crystal & space group & case & method & result \\
\hline
rhombohedral palladium titanium sulfide PdTi15S32 & R3m, no. 160 & - & DFT (r2SCAN) & volumetric mass density 3.25 g cm⁻³; ΔE vs. competing phases 30 meV per atom; energy of cohesion 4.91 eV/atom \\
hexagonal calcium rhodium antimonide Ca2Rh12Sb7 & P-6, no. 174 & - & DFT (r2SCAN) & spin polarization of the current (negative for minority spin) 0.00 %; smallest principal value of the plasma frequency tensor 1.69 eV; largest principal value of the plasma frequency tensor 1.95 eV; ρ × λ 32.2 10⁻¹⁶ Ω m²; (ρλ)_min (best transport axis) 29.1 10⁻¹⁶ Ω m²; ρ × λ (worst-case axis) 34.0 10⁻¹⁶ Ω m² \\
orthorhombic Ca-Mg-Pt compound Ca2MgPt2 & Immm, no. 71 & - & DFT (r2SCAN) & net magnetic moment μ 0.00 Bohr magnetons per atom \\
monoclinic Ca-Au-Al compound CaAu2Al3 & C2/m, no. 12 & - & DFT (r2SCAN) & net magnetic moment μ 0.00 Bohr magnetons per atom \\
PbTi2O5 & Pmmn & - & DFT (r2SCAN) & net magnetic moment μ 0.00 Bohr magnetons per atom \\
triclinic TiTaSbO6 & P-1, no. 2 & - & hybrid DFT (HSE06) & calculated electronic band gap 3.67 eV \\
monoclinic magnesium cadmium sulfide Mg2CdS3 & Cc, no. 9 & - & r²SCAN+rVV10, averaged at 300 K & ⟨m_h*⟩ 1.41 mₑ \\
monoclinic Ca4GeN4 & P2_1/c, no. 14 & C in an interstitial position & the study of a defect (r²SCAN, against HSE06's band edges) & defect formation energy at mid-gap under the most favorable growth conditions 2.19 eV; energy to form the interstitial from its elemental reservoir at a mid-gap Fermi level 1.20 eV \\
tetragonal Zn2GeSiAs4 & I-4, no. 82 & - & r²SCAN+rVV10 & atomic volume 21.8 Å3/atom \\
WMoC2 & P-6m2 & (20-21) surface & DFT (r2SCAN) & γ_surf 3.74 J m-2 \\
phi-Mn3Al10(10-10) surface & - & - & DFT (r2SCAN) & work function φ 4.52 eV \\
zircon scandium vanadate(1 0 0) surface & - & - & r²SCAN+rVV10 & electron affinity at the semilocal level 5.22 eV; ionization energy (IE) calculated with a semilocal XC functional 8.24 eV \\